* amorphous HfO2 surface at a coverage of 6.7 F atoms per nm², surface Hf atom (bonded to 4 O and 2 F, and to Cl of the adsorbate; 3.2 Å below the adsorbate-free surface's top heavy atom) beside intact adsorbed HfCl4, coverage 0.84 per nm²: r2SCAN ΔSCF on r2SCAN+rVV10 geometries (remark: its lab check passed, but had no case like this; one small patch, and a learned potential made the glass; the surface is metastable, as it has a lower form; its calibration, in a metal, may not carry over; a bond of the surface opens; less sure for a transition metal in a compound) binding energy E_b of the hafnium 4f7/2 level with respect to the vacuum level of the surface without adsorbates (calibrated to one measured line) 22.70 eV